According to DD-RSH-CAM, Pb2ScBiO6 (Fm-3m) (on the lattice of Pb2ScNbO6) has a calculated min. direct gap of 4.744 eV.
At the HSE06@PBE level, B2C2LiNa (P-6m2) shows a calculated min. direct gap of 1.844 eV.
According to HSE06, Fr3RbNa2BiAs (P3m1) (on the lattice of Cs3RbNa2BiAs) has a calculated min. direct gap of 0.402 eV.
According to HSE06, Br2HTl (I4/mcm) (+3% [110]/[001] shear strain) has a calculated min. direct gap of 3.455 eV, a hole eff. mass (directional harmonic avg.) of 0.606 m_0, a ΔE vs. the undeformed cell of 0.408 meV per atom and a shear stress of 0.143 GPa.